Calculated properties

With ωB97M-V//ωB97X-D3(BJ), we obtain for gaseous NiCl2(NMe3) (name: dichloro(trimethylamine)nickel) (remark: spin-contaminated) a Cl 3p component of the MO emptied upon vertical ionization of 35 %, a N 2p component of the MO emptied upon vertical ionization of 31 %, a Ni 3d component of the MO emptied upon vertical ionization of 19 %, a H 1s component of the MO emptied upon vertical ionization of 8 % and an rms radius of the hole orbital for vertical ionization of 2.1 angstrom.